{"compound": "monoclinic (P21/c) HfO2", "system": "clamped to the polar phase's (101) plane at -2% biaxial strain, in its own lowest orientation", "method": "DFT-LDA", "remark": "not checked against measurements; the monoclinic phase is strongly distorted", "energy referenced to the polar Pca21 film [meV per formula unit]": 41.7}